amorphous In-Zn oxide (In:Zn = 2:1), O atom (of a hydroxyl; neighbours In at 2.21 Å (which has 6 O), In at 2.27 Å (5 O); H at 0.970 Å; 0.97 Å from the defect) at interstitial H (charge -1; as a hydroxyl; nearest metals Zn at 2.3 Å, In at 2.5 Å, In at 2.7 Å, In at 2.8 Å and In at 2.9 Å)
functional: LAK on r2SCAN geometries
remark: such values missed their lab check; a learned potential made the glass; it may ionize in a larger cell; metals trap two of the electrons, and in HSE06 such forms are almost never as stable as charge +1
¹⁷O quadrupole coupling constant (C_Q): -6.52 MHz
EFG tensor asymmetry: 0.56

amorphous In-Ga oxide (In:Ga = 1:2), O atom (bonded to 2 In and 2 Ga; 2.41 Å from the defect) at an O vacancy (charge +2; the missing O was bonded to 1 In and 2 Ga; nearest metals Ga at 1.8 Å, In at 2.1 Å, Ga at 2.6 Å, Ga at 3.2 Å and In at 3.3 Å)
functional: LAK on r2SCAN geometries
remark: such values missed their lab check; a learned potential made the glass; includes a lasting rearrangement of the glass
¹⁷O quadrupole coupling constant (C_Q): 2.37 MHz

amorphous In-Ga oxide (In:Ga = 1:5), O atom (bonded to 3 Ga; 2.41 Å from the defect) at an O vacancy holding one H (charge -1; as H on metal; the missing O was bonded to 3 Ga; nearest metals Ga at 1.6 Å, Ga at 1.8 Å, Ga at 2.5 Å, Ga at 3.4 Å and Ga at 3.6 Å)
functional: HSE06 on r2SCAN geometries
remark: such values missed their lab check; a learned potential made the glass; metals trap two of the electrons, and in HSE06 such forms are almost never as stable as charge +1
¹⁷O quadrupole coupling constant (C_Q): 5.78 MHz

amorphous Ga-Zn oxide (Ga:Zn = 2:1), O atom (bonded to 2 Ga and 2 Zn; to 1 Ga and 2 Zn without the defect; 2.54 Å from the defect) at interstitial H (charge -1; as H on metal; nearest metals Ga at 1.6 Å, Zn at 2.5 Å, Zn at 3.0 Å, Zn at 3.1 Å and Zn at 3.2 Å)
functional: r2SCAN
remark: such values missed their lab check; a learned potential made the glass; usually not the lowest form at this charge
¹⁷O quadrupole coupling constant (C_Q): -3.48 MHz
EFG tensor asymmetry: 0.13

amorphous In-Ga-Zn oxide (In:Ga:Zn = 3:2:1), O atom (bonded to 2 In and 2 Ga; 3.16 Å from the defect) at an O vacancy (charge 0; the missing O was bonded to 1 In and 2 Ga; nearest metals In at 1.7 Å, Ga at 1.8 Å, Ga at 2.6 Å, Ga at 3.1 Å and In at 3.8 Å)
functional: HSE06 on r2SCAN geometries
remark: such values missed their lab check; a learned potential made the glass
¹⁷O quadrupole coupling constant (C_Q): -2.35 MHz

amorphous In-Ga-Zn oxide (In:Ga:Zn = 2:3:1), O atom (bonded to 2 In and 1 Ga; to 3 In and 1 Ga without the defect; 2.73 Å from the defect) at an O vacancy (charge 0; the missing O was bonded to 1 In and 2 Ga; nearest metals In at 1.3 Å, Ga at 1.8 Å, Ga at 2.4 Å, In at 3.3 Å and Zn at 3.5 Å)
functional: HSE06 on r2SCAN geometries
remark: such values missed their lab check; a learned potential made the glass
¹⁷O quadrupole coupling constant (C_Q): 4.81 MHz

amorphous Ga-Zn oxide (Ga:Zn = 5:1), O atom (bonded to 3 Ga at 1.84 to 1.95 Å), defect-free, quenched sample 6
functional: HSE06 on r2SCAN geometries
remark: such values missed their lab check; a learned potential made the glass
¹⁷O quadrupole coupling constant (C_Q): 5.77 MHz